crystal; system; method; remark; result
a 5-atom Ag cluster on bare GaN(10-10); lowest form found, unreacted with the surface; r²SCAN+rVV10; this method missed its lab check; "binding energy per atom against isolated adatoms (positive if bound) 0.72 eV; energy to detach one atom as an isolated adatom 1.01 eV; energy per atom relative to the bulk metal 0.75 eV; binding energy per atom against free atoms (positive if bound) 2.42 eV; energy to split into adsorbed clusters of 3 and 2 atoms 0.84 eV"
4-atom Cu cluster on hydroxylated monoclinic HfO2(-111), with 2.3 terminal OH and 2.3 bridging OH per nm²; minimum-energy configuration found, non-reacted with the surface; r²SCAN+rVV10; this method missed its lab check; "binding energy per atom against isolated adatoms (positive if bound) 1.34 eV; energy to detach one atom as an isolated adatom 2.16 eV; energy per atom relative to the bulk metal 1.38 eV; binding energy per atom against free atoms (positive if bound) 2.76 eV; energy to split into adsorbed clusters of 2 and 2 atoms 1.01 eV"
a 2-atom Au cluster on monolayer WSe2; lowest form found, unreacted with the surface; r²SCAN+rVV10; this method missed its lab check; "binding energy per atom against isolated adatoms (positive if bound) 0.99 eV; energy to detach one atom as an isolated adatom 1.98 eV; energy per atom relative to the bulk metal 1.88 eV; binding energy per atom against free atoms (positive if bound) 1.94 eV"
Ti_2 on single-layer MoS2; minimum-energy configuration found, non-reacted with the surface; rev-vdW-DF2; "the same calculation in r2SCAN+rVV10 missed its lab check; rests on an intact structure that is metastable against reacting with the surface"; "binding energy per atom against isolated adatoms (positive if bound) 0.64 eV; energy to detach one atom as an isolated adatom 1.28 eV; energy per atom relative to the bulk metal 2.02 eV; binding energy per atom against free atoms (positive if bound) 3.36 eV"